[r²SCAN on r²SCAN+rVV10 geometries] distorted, bare (100) slab of cubic TaN, O atom (in C3H5O2; bonded to C, and to Ta of the surface; one of 2 alike) of reacted EtCOOH (split into C3H5O2 (on Ta) and H (on Ta)), areal coverage of 0.65 per square nanometer (remark: the thin slab distorts; the surface is metastable, as it has a lower form; other products may be lower): Bader effective charge of oxygen in the ground state = -1.24 e, QTAIM charge of O in the presence of the core hole, including the hole's charge = -0.75 e, Bader electron gain ΔN of the adsorbate in response to core ionization (overestimates the transferred charge) = 0.59, range (max − min) of O 1s shifts over like atoms in the initial-state approximation = 0.07 eV
[PBEsol ΔSCF on HSE06 geometries] amorphous HfO2 on amorphous InGaZn4O7, Hf atom (bonded to 5 O at 1.93 to 2.25 Å; 2.4 Å from the defect's centre; 0.5 Å into the amorphous HfO2 from the interface) at an O vacancy with added 2 H (charge +4; 1.2 Å into the amorphous InGaZn4O7 from the interface) in a stack (remark: atoms' shifts narrowly missed their lab check; one small model of the interface; includes a wider rearrangement of the stack; the passivant doesn't stay bonded at the defect; the frozen core made Hf's shifts 21% too large in test molecules): ΔEB(Hf 4f) relative to the same atom in the defect-free system = 0.65 eV, initial-state component of the Hf 4f CLS vs. the same atom in the defect-free cell = 0.67 eV, final-state relaxation contribution to the Hf 4f BE shift vs. the same atom with no defect = -0.02 eV
[DFT (r2SCAN)] amorphous Ga-Zn oxide (Ga:Zn = 1:2), Zn atom (bonded to 4 O; 2.70 Å from the defect) at an O vacancy (charge 0; the missing O was bonded to 2 Ga and 1 Zn; nearest metals Ga at 1.5 Å, Ga at 1.6 Å, Zn at 2.0 Å, Zn at 2.7 Å and Zn at 3.6 Å) (remark: not checked against measurements; a learned potential made the glass; with the core hole its sign may differ): initial-state Zn 1s core-level binding energy shift relative to the Zn average in the defect-free film = 0.24 eV, defect-induced initial-state shift in the Zn 1s binding energy of the same atom = 0.18 eV
[RPBE on rescaled rev-vdW-DF2 geometries] P substituting for one Ta atom at a depth of 3.3 Å in Si-terminated TaSi2(10-12), relaxed P position: off-site (remark: the same calculation in rev-vdW-DF2 missed its lab check on pure metals; metastable, as a structure with a displaced host atom lies lower): ΔE_sub (P from PH3(g) − 3/2 H2(g), Ta to Ta(s)) = 3.46 eV
[DFT (r2SCAN)] amorphous In-Ga-Zn oxide (In:Ga:Zn = 2:2:1), O atom (bonded to 1 In, 1 Ga and 2 Zn; 3.15 Å from the defect) at interstitial H (charge +1; as a hydroxyl; nearest metals Ga at 2.3 Å, Zn at 2.5 Å, Zn at 2.9 Å, In at 3.0 Å and In at 3.1 Å) (remark: such values missed their lab check; a learned potential made the glass): NQCC C_Q for ¹⁷O = 1.31 MHz, EFG tensor asymmetry = 0.33
[ωB97M-V/SMD//B3LYP-D4] first transition state in the aqueous cleavage of the Si-Cl bond of Si(OSiH3)3-Cl (a cluster model of SiO2 with leftover Cl) by acid hydrolysis with H3O⁺, 3 further explicit waters, etchant at 1 mol/L, associative path; at this point: Si-O forms: WBI(Si–Cl_leaving) = 0.70, intrinsic atomic orbital (IAO) charge on the Si center = 1.76 e, net atomic charge of the leaving Cl from IAO population analysis = -0.44 e, WBI(Si–O, forming) = 0.20
[DFT (r2SCAN)] Li on Ti's site in amorphous TiN, mean over sites (remark: not checked against measurements; a learned potential made the glass; some hops end in hardly any well; sites were chosen for an easy hop of the host's atom): migration barrier into a neighboring Ti vacancy = 0.13 eV, excess activation energy of vacancy-mediated hopping over Ti's own (hop barrier difference less vacancy binding) = -0.88 eV
[rev-vdW-DF2//r²SCAN+rVV10] rearranged bare β-Ga2O3(010) after HCl adsorption to a coverage of 7.3 nm⁻², cell area 1.37 nm² (remark: a rebuilt layer, which a real surface needn't reach): vacuum level offset between the modified and unmodified surfaces (modified minus unmodified), referenced to the bulk-like region of the slab = 0.10 eV